First-principles data

strontium selenate (SrSeO4) (space group P21/c), (011) facet by r²SCAN+rVV10 → surface energy 0.5 J/m2